DFT results

1. Bi1 Mg1 Zn1 (No. 164): r²SCAN+rVV10 bulk elastic modulus 37 GPa
2. Li5CuO3 (Cccm): HSE06 calculated bandgap 3.27 eV
3. Ge1 Mg3 Po4 (No. 221): r²SCAN calculated bandgap 0.00 eV
4. La1 Nb2 O6 (No. 62): r²SCAN (remark: the magnetic order is undecided) net magnetization 0.03 μ_B/atom
5. Fe3 Ta1 (No. 123): r²SCAN magnetic polarization (J = μ_0M) from r2SCAN 1.18 T
6. Co2 Cu3 Se4(100) surface (No. 111): r²SCAN surface energy σ 0.62 J m-2
7. Ba1 O6 Ra2 W1 (No. 225), compare: elements: PBEsol V_0 (PBEsol) 17.35 Å3/atom, PBEsol formation enthalpy ΔH_f at 0 K -2.647 eV atom⁻¹
8. Cu3 P2 Ti1 (No. 14): r²SCAN+rVV10 formation energy -0.40 eV atom⁻¹
9. Al1 H1 Ni3 (No. 221): r²SCAN volume per atom 9.2 Å3/atom
10. Ag1 Co1 O6 Se2 (No. 14): r²SCAN+U formation energy -0.88 eV atom⁻¹
11. Mn2 O3 (No. 148): r²SCAN+U rigidity modulus 68 GPa, Young's modulus 182 GPa
12. Ca1 Ir1 La2 O6 (No. 2): r²SCAN formation energy -2.76 eV atom⁻¹
13. Ge1 Mo1 S4 Ti1 (No. 143): r²SCAN+rVV10 formation energy -0.98 eV atom⁻¹
14. Co1 Fe14 Ga1 Ge4 (No. 82): r²SCAN with spin-orbit coupling in second variation orbital magnetic moment of the most magnetic atom (r2SCAN) 0.066 μB
15. Nb5V2N8 (Cmcm), (110) surface: r²SCAN surface energy σ 2.24 J m-2
16. Fe1 O1 (No. 71), start: HSE06: spin-polarised G0W0@HSE06 onset of empty d states above E_C in HSE06-based G0W0 1.10 eV
17. C15 HfFe2: r²SCAN crystal density 11.09 g/cm^3, energy relative to competing phases -111 meV/atom, atomization energy per atom 5.49 eV atom⁻¹, Fermi-level density of states 0.47 per eV per atom
18. CaCu2O2 (I41/amd), (100) surface: r²SCAN surface energy σ 0.76 J m-2
19. Co3 Mo1 N4 (No. 215): PBEsol bulk elastic modulus 259 GPa
20. N1 Sc1 Zr1 (No. 123): r²SCAN crystal density 5.39 g/cm^3, energy relative to competing phases 56 meV/atom, atomization energy per atom 6.24 eV atom⁻¹, Fermi-level density of states 0.50 per eV per atom
21. Fe9 Sn1 (No. 87): r²SCAN largest atomic magnetic moment 2.89 μB, net magnetization 2.19 T, abs(P(E_F)) 31 %, lowest energy among non-FM spin configurations, referenced to FM 40 meV per magnetic atom
22. YMnTe3 (P-1): r²SCAN+rVV10 crystal density 5.04 g/cm^3, energy relative to competing phases 112 meV/atom, atomization energy per atom 4.03 eV atom⁻¹
23. Be1 Cd1 O2 (No. 113): r²SCAN crystal density 6.19 g/cm^3, energy relative to competing phases 89 meV/atom, atomization energy per atom 4.67 eV atom⁻¹
24. Mg4 O5 Sn1 (No. 166): r²SCAN+rVV10 formation energy -2.42 eV atom⁻¹
25. C4 Cu1 Er2 Fe2 Ni1 Y2(201) surface (No. 115): r²SCAN surface energy σ 1.82 J m-2
26. Rh1 S3 V1 (No. 148): r²SCAN+rVV10 calculated bandgap 0.00 eV
27. Ca1 Ge1 Hg1 (No. 62): r²SCAN+rVV10 crystal density 7.61 g/cm^3, energy relative to competing phases 36 meV/atom, atomization energy per atom 2.87 eV atom⁻¹, Fermi-level density of states 0.19 per eV per atom
28. Al2 Co5 Te3 (No. 164): r²SCAN+rVV10 (remark: the magnetic order is undecided) largest atomic magnetic moment 2.11 μB, net magnetization 0.23 T, abs(P(E_F)) 12 %
29. Eu1 Pt1 Te5 Ti1 (No. 6): r²SCAN formation energy -0.83 eV atom⁻¹
30. NiAs-type MnSe: HSE06 calculated bandgap 2.11 eV [expt.: MnSe (NaCl type, Fm-3m): band gap 2.5 eV]
31. YCoHfN3 (C2/m): r²SCAN crystal density 8.93 g/cm^3, energy relative to competing phases 36 meV/atom, atomization energy per atom 6.29 eV atom⁻¹, Fermi-level density of states 0.18 per eV per atom
32. Ga1 Nb1 V2 (No. 225): r²SCAN formation energy -0.31 eV atom⁻¹